Computed values

When Ga substituting for Al (GaAl) (site 2 of 5) in WCrAl10 intermetallic (P312) (1 in 30) is calculated with GGA-PBE, the density of states within about 0.4 eV of the Fermi level is 0.253 states/eV per atom.

We ran vdW-DF on a vacancy-ordered double perovskite Rb2PdCl6(111) slab (11.4 Å film) and found that its electron affinity is 5.23 eV.